Calculated properties

Task: estimate the r2SCAN result for Ca3Hf2TaN6 (space group C2/m).
Answer: formation enthalpy -1.70 eV atom⁻¹

Q: What does r²SCAN+rVV10 shifted to the HSE06 gap give for CsGaAl2Cl8 (space group R-3, #148)?
A: The refractive index n (λ → ∞) is 1.71, the optical dielectric constant is 2.94, the 589 nm refractive index is 1.74, the Δn(λ → ∞) is 0.003, the birefringence at 589 nm is 0.003 and the Abbe value is 35.